{"compound": "Al2PAs", "space_group": "P3m1", "method": "GW (G₀W₀@PBE)", "calculated energy band gap [eV]": 2.4}
{"compound": "NiAgIr2", "space_group": "P4/mmm, no. 123", "method": "DFT-r2SCAN", "calculated energy band gap [eV]": 0.0}
{"compound": "ScInN2", "space_group": "R-3m, no. 166", "method": "DFT-PBE", "calculated energy band gap [eV]": 1.0}
{"compound": "zinc-blende CdSe", "space_group": "F-43m", "system": "at 3 GPa", "measured": "CdSe (zincblende, F-43m) at ambient pressure: band gap 1.7 eV (300 K)", "method": "DFT-HSE06", "calculated energy band gap [eV]": 1.4}
{"compound": "rock-salt SrS", "system": "at a pressure of 4 GPa", "measured": "SrS (Fm-3m) at ambient pressure: band gap 4.1 eV (298 K)", "method": "DFT (LDA)", "calculated energy band gap [eV]": 2.0}
{"compound": "rhombohedral Al4C3", "space_group": "R-3m", "measured": "band gap 2.0 eV (approximate value)", "method": "DFT-r2SCAN", "calculated energy band gap [eV]": 1.7}
{"compound": "NaYSe2", "space_group": "R-3m", "system": "-2.4% biaxial strain in the (0001) plane, other dimensions held", "method": "HSE06@PBE", "calculated energy band gap [eV]": 2.5}
{"compound": "YGaN2", "space_group": "P3m1, no. 156", "system": "(11-20)-plane biaxial strain: -2.25%, cell clamped out of plane", "method": "DFT (LDA)", "calculated energy band gap [eV]": 1.1}
{"compound": "TaTi2B6", "space_group": "R-3m, no. 166", "method": "DFT-PBEsol", "calculated energy band gap [eV]": 0.0}
{"compound": "half-Heusler HfNiSi", "method": "DFT-PBEsol", "calculated energy band gap [eV]": 0.7}
{"compound": "B1 LiF", "system": "at a pressure of 6 GPa", "measured": "LiF (NaCl structure, Fm-3m) at ambient pressure: band gap 13.6 eV", "method": "GW (G₀W₀@PBE)", "calculated energy band gap [eV]": 14.6}
{"compound": "WTaGe2Si2", "space_group": "P4/mmm, no. 123", "method": "DFT-PBE", "calculated energy band gap [eV]": 0.0}
{"compound": "Be2SeS", "space_group": "P-4m2, no. 115", "system": "(1,1) superlattice", "method": "GW (G₀W₀@PBE)", "calculated energy band gap [eV]": 3.8}
{"compound": "wurtzite BN", "system": "at a pressure of 6 GPa", "measured": "BN (h-BN, P63/mmc) at ambient pressure: band gap 5.97 eV (approximate)", "method": "PBE0", "calculated energy band gap [eV]": 7.3}
{"compound": "wurtzite ZnS", "system": "-0.8% (0001) biaxial strain", "measured": "unstrained ZnS (2H, P63mc): band gap 3.91 eV (2 K, gap at Gamma)", "method": "DFT-PBE", "calculated energy band gap [eV]": 2.1}
{"compound": "AlBP2", "space_group": "R3m", "system": "-1.5% biaxial strain in the (11-20) plane", "method": "DFT-PBE", "calculated energy band gap [eV]": 0.5}